Q: What does HISS give for LuLiS2 (R-3m)?
A: The compression modulus is 55 GPa.

Task: estimate the GGA-PBEsol result for ZnCaSr3Ba (I4/mmm).
Answer: compression modulus 16 GPa

Q: What does MACE-MPA-0 (machine-learned potential) give for In3GaMg2O8 (R3m)?
A: The compression modulus is 133 GPa.

Q: What does GGA-PBEsol give for BiIn2LiS2 (I-4m2)?
A: The compression modulus is 34 GPa.

Task: estimate the PET-OMAD-S (machine-learned potential) result for AgCu3Si2S2Se4 (P1).
Answer: compression modulus 70 GPa

Task: estimate the HSE result for TiNi12Sb3 (P4/mmm).
Answer: compression modulus 193 GPa

Q: What does PET-MAD-S 1.6 (machine-learned potential) give for BiSnCdSb (I2_12_12_1)?
A: The compression modulus is 39 GPa.

Q: What does GGA-PBEsol give for NiTaSi (P-62m)?
A: The compression modulus is 229 GPa.

Task: estimate the HSE06+D3 result for TlInCl6 (C2).
Answer: compression modulus 9 GPa

Task: estimate the r²SCAN result for gold(III) phosphate (AuPO4) (C2/c).
Answer: compression modulus 33 GPa

Q: What does PET-OMat-S (machine-learned potential) give for SnLaMg (Fmmm)?
A: The compression modulus is 50 GPa.

Task: estimate the GGA-PBEsol result for Hf3Ni4Ge2Si2 (Immm).
Answer: compression modulus 183 GPa